Calculated properties

| crystal | case | theory | remark | result |
|---|---|---|---|---|
| bare β-Ga2O3(010) | ordered monolayer of the sulfonic acid C18H38O3S (R-SO3H → RSO3* + H*, R = octadecyl, H* on a surface anion), packing density 2.91 molecules/nm², 2 per supercell | rev-vdW-DF2 | - | gauche defect count of the molecular tails 0 per cell; mean count of surface attachment bonds 1.5 per molecule; mean molecule–substrate oxygen–gallium bond distance 1.92 angstrom |
| bare CoSi2(111), ending in a Si-Co-Si trilayer | ordered monolayer of the carboxylic acid C5H10O2 (R-COOH → RCOO* + ½ H2, R = butyl), packing density 3.28 molecules/nm², 2 per supercell | rev-vdW-DF2 | - | gauche defect count of the molecular tails 0 per cell; mean count of surface attachment bonds 2 per molecule; mean molecule–substrate oxygen–silicon bond distance 1.83 angstrom; adsorbate–surface O–Co bond length 1.99 angstrom |
| unpassivated (110) face of rutile-structured SnO2 | ordered monolayer of the phosphonic acid C11H26NO3P (R-PO(OH)2 → RPO3H* + H*, R = 11-aminoundecyl, H* on a surface anion), packing density 3.11 molecules/nm², 2 per supercell | rev-vdW-DF2 | sensitive to the slab's thickness; a proton has passed between the heads, so the equation gives their average form | gauche defect count of the molecular tails 0 per cell; mean count of surface attachment bonds 1.5 per molecule; mean molecule–substrate oxygen–tin bond distance 2.09 angstrom |
| bare Rh(111) surface | ordered monolayer of the carboxylic acid C11H5F17O2 (R-COOH → RCOO* + ½ H2, R = 1H,1H,2H,2H-perfluorodecyl), packing density 3.22 molecules/nm², 2 per supercell | rev-vdW-DF2 | - | gauche defect count of the molecular tails 0 per cell; mean count of surface attachment bonds 2 per molecule; mean molecule–substrate oxygen–rhodium bond distance 2.08 angstrom |